Calculated properties

With DFT-PBEsol, we obtain for the Ni adatom on Ni/Si-terminated fluorite NiSi2(331) (ideal cut, lowest-energy termination) (remark: not checked against measurements; which defect holds an off-stoichiometry is unsure; this ideal face wouldn't be stable in equilibrium) an E$_f$^eff at 300 °C (relative to stoichiometric bulk) of 0.95 eV.
Calculations on the (210) IrAl surface in Pm$\bar{3}$m (outer planes as cut: Ir/Al/Ir/Al at depths of 0.0/0.7/1.3/2.0 Å) with optB88-vdW//rev-vdW-DF2 (remark: not checked against measurements) yield a surface energy σ (at mid-range chemical potentials) of 2.60 J m⁻².
With ωB97M-V//r²SCAN+rVV10, we obtain for XeF$_2$ on an a-InGaZnO$_4$ surface with an OH density of 6.9 nm⁻² (associative (non-dissociative) adsorption at 0.86 nm⁻²) (remark: not checked against measurements; one small patch, and a learned potential made the glass; the surface is metastable, as it has a lower form; at best metastable, as a reacted form is lower in r2SCAN+rVV10) an adsorption energy (negative if bound) of -0.75 eV.
Calculations on interstitial N in zinc-blende SiGe (ordered alloy, at the energy minimum of the migration path) with DFT-PBEsol (remark: not checked against measurements) yield a minimum principal component of the elastic dipole tensor, charge state -1, Fermi level at the valence band maximum (positive for expansion) of -0.7 eV, a second-largest principal value of the elastic dipole tensor P$_{ij}$ at q = -1 with the Fermi level at the valence band edge (positive sign for expansion) of 1.7 eV and a most positive principal value of the elastic dipole tensor for charge state -1, Fermi level pinned at the VBM (positive for an expansive defect) of 8.0 eV.
With r²SCAN-D4//ωB97X-D3(BJ), we obtain for the gas-phase bond fission of BHBr yielding BH + Br (remark: not checked against measurements) a ΔE$_{diss}$(0 K) of 4.21 eV.
With HSE06-D3(BJ)//r²SCAN+rVV10 with a ωB97M-V cluster correction, we obtain for the etch step (*Ge)2(*GeH)GeH + CF2(g) → (*Ge)2GeH-CF2-*GeH (CF2 inserting into the Ge-Ge dimer bond) on H-Ge(100) surface (2×1, 1 H on each dimer atom) (computational cell spanning 1.28 nm² in the surface plane) (remark: r2SCAN+rVV10 missed its lab check on barriers) an activation energy E$_a$ with respect to the adsorbed reactant state of 1.11 eV, a ΔE‡ measured from the separated reactants of 0.95 eV, a reverse activation energy of 2.89 eV and an overall energy barrier (largest rise from any state to a later one) of 1.11 eV.
Calculations on the acid hydrolysis reaction of Si(OH)$_3$-OAl(OH)$_2$(H$_2$O) with H$_3$O⁺ (aqueous Si–O cleavage, Al silicate cluster model) (3 additional explicit water molecules, 1 M etchant, associative mechanism) with LC-ωPBE-D3(BJ)/SMD//B3LYP-D4 (remark: this method missed its lab check; the change with temperature is unreliable; the metal has fewer neighbors than in many solids, so may react far more easily than its film; the metal may hold too few waters; forms with a further bridge, which can be much lower, were left out) yield a log10(k$_{Eyring}$/s⁻¹) per bond at 80 °C with 1 mol/L etchant of 1.6 and a log10(k$_{Eyring}$/s⁻¹) per bond at 160 °C with 1 mol/L etchant of 1.7.
With DFT-r2SCAN, we obtain for Hf on Bi's site in Aurivillius-phase SrBi2Ta2O9 in Cmc21 a minimum Hf–O interatomic distance in charge state +1 of 1.96 Å and an off-center distance of the Hf dopant, charge state +1 of 0.32 Å.
Calculations on L12 scandium trialuminide with r²SCAN+rVV10//rev-vdW-DF2 (remark: counts from a magnetic state of an element, which rev-vdW-DF2 finds nonmagnetic) yield a formation enthalpy at 298 K including harmonic vibrational contributions of -0.493 eV per atom.
With r²SCAN+rVV10, we obtain for Zn/Ta co-doped zinc-blende AlN (25% Zn and 12.5% Ta, as fractions of cation sites) (cell and ions relaxed to zero stress, single Al$_{30}$Zn$_{12}$Ta$_6$N$_{48}$ SQS cell) (remark: not checked against measurements) a ΔE relative to wurtzite of 62.8 meV per formula unit.
With r²SCAN+rVV10, we obtain for the reaction SiH2Cl2(g) → SiHCl2* + H* (dissociative adsorption) at the two atoms of the upper terrace's last dimer (bare Si and bare Si) on clean Si(001)-2x1, rebonded SB-stepped (cell cross-section 4.73 nm² parallel to the surface) (remark: the steps were kept buckled, though a level form with spins is lower in some methods) a R(Si-Si) in the transition-state geometry, new bond of 2.95 Å, a transition-state interatomic distance of the H–Si bond made in the reaction of 1.69 Å, a d(Si–H) at the TS (bond cleaved) of 1.60 Å and a lower bound on the TS imaginary frequency of 94 cm-1.
Calculations on O on N's site next to a vacancy of N in wurtzite AlN in P63mc (in the lowest form on its migration path) with DFT-HSE06 (remark: the pair may not be bound; a rival form or path lies close; not checked against measurements) yield a ΔV$_{rel}$ (q = +2, E$_F$ = E$_V$) of -0.9 Å³ and a relaxation volume for q = +2, E$_F$ at the CBM of 13.0 Å³.